Within r2SCAN+D3(BJ), YCuP₂Se₆ (space group P3̄1c) is found to have a cell parameter a of 6.462 Å, a lattice parameter c of 13.49 Å, a calculated density of 4.685 g/cm^3 and a mean NN distance of 2.308 Å. LuCuO2 (space group R-3m) was studied in r2SCAN meta-GGA, where its cell parameter a equals 3.436 Å, its lattice parameter c equals 17.14 Å, its calculated density equals 7.689 g/cm^3 and its mean NN distance equals 1.926 Å. YLuN2 (space group P-3m1) (at 4 GPa) was studied in r2SCAN meta-GGA, where its cell parameter a equals 3.387 Å, its lattice parameter c equals 16.59 Å, its calculated density equals 8.823 g/cm^3, its mean NN distance equals 2.392 Å, its smallest first-neighbour distance of lutetium equals 2.376 Å and its largest Lu–ligand distance in the first coordination shell equals 2.377 Å. MoIrCo₃Ni₃ (space group P4̄m2) was studied in DFT (PBEsol), where its cell parameter a equals 3.561 Å, its lattice parameter c equals 7.137 Å, its calculated density equals 11.76 g/cm^3 and its mean NN distance equals 2.507 Å.